Simulation summary

| Crystal | Symmetry | System | Functional | Remark | Defect formation enthalpy ΔH_f [eV] |
|---|---|---|---|---|---|
| tetragonal Co2 Ru1 W1 | P4/mmm, No. 123 | neutral B_i, 32-atom cell, from the pure elements | r2SCAN meta-GGA | - | -0.52 |
| LiFePb2O6 | R3 | neutral O vacancy (next to 1 Fe), 40-atom cell, from the pure elements | HSE06 hybrid DFT | doubtful: it includes the strain energy of another functional's geometry | 0.56 |
| tetragonal Ru2 Ti3 | P4/mmm, No. 123 | neutral Ti_Ru (site 2 of 2), 40-atom cell, Ru-rich | PET-OMAD-S (machine-learned potential) | - | 2.77 |
| rhombohedral N3 Nb2 Zr1 | R32, No. 155 | neutral V_Nb (site 1 of 2), 48-atom cell, from the pure elements | MS-B86bl | doubtful: it includes the strain energy of another functional's geometry | 3.19 |
| CaPS3 | - | neutral S-on-P antisite in a sheet, 40-atom cell, from the pure elements | DFT (PBEsol) | - | 2.82 |
| trigonal Cd2 Mg1 Se1 Te2 | P3m1, No. 156 | neutral V_Mg (next to 3 Se and 1 Te), 36-atom cell, from the pure elements | SCAN+rVV10 | doubtful: it includes the strain energy of another functional's geometry | 4.64 |
| monoclinic F6 Ge2 Pb1 | C2/m, No. 12 | neutral Pb_i, 36-atom cell, from the pure elements | HSE06 hybrid DFT | doubtful: it includes the strain energy of another functional's geometry | 3.55 |
| monoclinic Cu2 Ga2 La1 Mg1 | C2/m, No. 12 | neutral He_i, 24-atom cell, from the pure elements | r2SCAN+SOC | doubtful: it includes the strain energy of another functional's geometry | 1.16 |
| orthorhombic Mg14 Ni1 Sn1 | Amm2, No. 38 | neutral Sn_i, 32-atom cell, from the pure elements | DFT (PBEsol) | doubtful: a label or description may not fit the structure that was computed | -0.26 |
| monoclinic Ga4 In4 P1 Sb7 | Pm, No. 6 | neutral P_Sb (site 4 of 7), 32-atom cell, from the pure elements | DFT-LDA | doubtful: it includes the strain energy of another functional's geometry | 0.12 |
| LaPd4ZnAl2 | R-3m | neutral Zn-on-Al antisite, 32-atom cell, from the pure elements | HSE06 hybrid DFT | doubtful: it includes the strain energy of another functional's geometry | 0.77 |
| monoclinic Pd2 Sr2 Zn3 | C2/m, No. 12 | neutral V_Zn (4-fold site), 28-atom cell, from the pure elements | r2SCAN meta-GGA | - | 1.50 |